Crystal, Symmetry, Case, Functional, Result
W3MoS2Se6, "P3m1, #156", -, HSE06@PBE, calculated smallest direct gap 1.689 eV
Nd2CuO4, I4/mmm, on the lattice of Gd2CuO4, DFT (LDA), magnetization M 0.80 μB per atom
ScNbO4, P-4m2, at 16 GPa, DFT (PBE), mean atomic volume 10.0 Å³ per atom
α-AlPO4, -, -, PBE+D3(BJ), calculated smallest direct gap 5.592 eV